With r2SCAN+rVV10, we obtain for Sr₃In₂P₄ in Pnnm, #58 a shortest In–P distance of 2.57 angstrom and a shortest Sr–P distance of 3.01 angstrom. With r²SCAN, we obtain for SrPd₃O₄ in Pm-3n, #223 a shortest Pd–O distance of 2.07 angstrom and a shortest Sr–O distance of 2.53 angstrom.